First-principles data

TaMn (#221)
functional: HSE06
density of states N(E) averaged over approximately EF ± 0.2 eV: 0.176 states/eV per atom
mean magnitude of the group velocity on the Fermi surface: 8.372 10⁵ m/s

RhNi2Te6 (#162), (10-10) face, 5.8 Å thick film
functional: HSE06
density of states N(E) averaged over approximately EF ± 0.2 eV: 0.591 states/eV per atom

ZrMo2Se4Te2 (#8), two-dimensional crystal, N = 2 layers
functional: HSEsol
density of states N(E) averaged over approximately EF ± 0.2 eV: 0.255 states/eV per atom

La2PtPd2 (#71), (001) face, 12.1 Å thick film
functional: r²SCAN+rVV10
density of states N(E) averaged over approximately EF ± 0.2 eV: 0.674 states/eV per atom

NiCuF6 (R-3), (11-20) surface, 12.2 Å film
functional: PBEsol
density of states N(E) averaged over approximately EF ± 0.2 eV: 0.388 states/eV per atom
spin polarisation near the Fermi level: -86.66 %
maximum site-projected spin moment: 1.803 Bohr magnetons

Nb3WCN3 (P3m1)
functional: PBEsol
density of states N(E) averaged over approximately EF ± 0.2 eV: 0.193 states/eV per atom
Voigt–Reuss–Hill shear modulus: 231.2 GPa
VRH-averaged elastic modulus E: 568.3 GPa
C11: 616.4 GPa
C12: 237.1 GPa
C13: 156.5 GPa

Fe3Pt2Ni (C2/m), (100) surface, 6.4 Å film
functional: PBEsol
density of states N(E) averaged over approximately EF ± 0.2 eV: 0.846 states/eV per atom
spin polarisation near the Fermi level: -56.66 %
maximum site-projected spin moment: 2.890 Bohr magnetons

NbRh5 (#65), (100) face, 5.7 Å thick film
functional: PBEsol
density of states N(E) averaged over approximately EF ± 0.2 eV: 1.495 states/eV per atom

Sc6RuGa2 (#189), (10-10) face, 13.2 Å thick film
functional: r²SCAN+SOC
density of states N(E) averaged over approximately EF ± 0.2 eV: 1.185 states/eV per atom

TaRhP (#62), (001) face, 7.1 Å thick film
functional: HSE06
density of states N(E) averaged over approximately EF ± 0.2 eV: 0.415 states/eV per atom

CaRuSn (P4/nmm)
functional: PBEsol
density of states N(E) averaged over approximately EF ± 0.2 eV: 0.395 states/eV per atom
Voigt–Reuss–Hill shear modulus: 30.47 GPa
VRH-averaged elastic modulus E: 78.13 GPa
C11: 118.8 GPa
C12: 42.30 GPa
C13: 33.80 GPa

WAlO4 (#65), (010) face, 13.3 Å thick film
functional: LDA
density of states N(E) averaged over approximately EF ± 0.2 eV: 0.360 states/eV per atom

Ti2TaMo3, (110) thin film, ca. 9 Å thick, outermost titanium exchanged for niobium
functional: r2SCAN
density of states N(E) averaged over approximately EF ± 0.2 eV: 0.804 states/eV per atom

Mg3Y3AuCu2 (P-62m), (10-10) surface, 6.4 Å film
functional: r²SCAN+SOC
density of states N(E) averaged over approximately EF ± 0.2 eV: 0.945 states/eV per atom

ordered InP0.25Sb0.75 (#160)
functional: r2SCAN
density of states N(E) averaged over approximately EF ± 0.2 eV: 0.037 states/eV per atom

SrZnRhSn2 (#129), (100) face, 9.1 Å thick film
functional: PBEsol
density of states N(E) averaged over approximately EF ± 0.2 eV: 0.555 states/eV per atom